{"formula": "low-density non-crystalline InGaZnO4 (mass density 4.75 g/cm³)", "case": "Zn atom (neighbours O at 1.96, 1.97, 1.98 and 2.01 Å; nearest metal Zn at 2.89 Å; 5.02 Å from the defect) at an O vacancy (charge +1; the missing O was bonded to 2 In and 1 Ga; nearest metals Ga at 1.9 Å, In at 2.0 Å, In at 2.5 Å, Ga at 3.3 Å and In at 3.7 Å)", "xc": "r2SCAN", "remark": "not checked against measurements; a learned potential made the glass; the isotropic part lacks core polarization; this form is never the stable one in HSE06", "isotropic ⁶⁷Zn hyperfine coupling constant [MHz]": 11.5, "smallest-magnitude ⁶⁷Zn A-tensor principal component [MHz]": 10.7, "intermediate-magnitude principal value of the ⁶⁷Zn hyperfine tensor [MHz]": 10.8, "⁶⁷Zn hyperfine coupling Azz (largest-magnitude principal value) [MHz]": 13.0}